Formula; Symmetry; System; Method; Remark; Electron band mass [m_e]
InGa5As6; P3m1, No. 156; -; r2SCAN+D3(BJ)+SOC; -; 0.04
Ba4CdTe5; I4/mmm, No. 139; -; PBEsol; -; 0.25
Ba2AuN; R3m, No. 160; -; r2SCAN; -; 0.44
K2PbF2Cl2; I4/mmm, No. 139; -; r2SCAN+rVV10+SOC; -; 0.65
PbZn3Se3Te; P3m1, No. 156; -; LDA; -; 0.73
Ba3MgO4; P63/mmc, No. 194; -; r2SCAN; -; 0.30
MgCd4S2Se3; R3m; -; r2SCAN+D4; -; 0.14
AgZn2AlO4; I-42m; -; HISS; -; 0.34
KZnSO4F; C2/c, No. 15; -; BEEF-vdW; -; 0.59
SrMgOTe; P63mc, No. 186; -; vdW-DF2; -; 0.26
Ba2SrO3; Immm, No. 71; -; r2SCAN; -; 0.51
Cu2CdSiSe3Te; Cm, No. 8; -; PBEsol; -; 0.05
AlGa3O4F4; P-6m2, No. 187; -; r2SCAN; -; 0.35
Pb5SSe2Te2; I4mm, No. 107; -; TM; -; 0.28
InAlPSb; P2221, No. 17; -; r2SCAN; -; 0.13
SnSi4O9; C2, No. 5; -; AK13; doubtful; 2.18
Y3O4I; P4/mmm, No. 123; -; LDA; -; 0.97
PbSi5C6; Pmm2, No. 25; -; PBEsol; doubtful; 0.29
BaSrSi8O18; P312; -; PBEsol; -; 0.51
CsKPdH2; I4mm, No. 107; -; r2SCAN; -; 0.41
Ag2Li2SrP2; R-3m; -; PBEsol; doubtful: the gap is so narrow that the bands may be inverted; 0.33
TiGeO4; I-4m2, No. 119; +1.2% (001) biaxial strain; PBEsol; doubtful; 1.02
Zn2PCl2; C2/m, No. 12; -; LDA; -; 0.36
MgCd3SeTe3; Amm2, No. 38; -; PBEsol; -; 0.07
Mg2Cd3S3Se2; R3m, No. 160; -; OFR2; -; 0.17
barium aluminum niobate; Fm-3m, No. 225; -; HSE06; doubtful; 0.97
KRbMg2As2; P4mm; -; rMGGAC; -; 0.23
ScAgZrS4; Imma; -; PBEsol; -; 0.20
Sr3CaSO3; Amm2, No. 38; -; PBEsol; doubtful; 0.47
Cs2O8IBr; I-4m2, No. 119; -; SG4; -; 0.84
MgLaNO; Pmc21, No. 26; -; PBEsol; -; 0.35
Cu3Al3SeS5; P31m, No. 157; -; HSE06; -; 0.23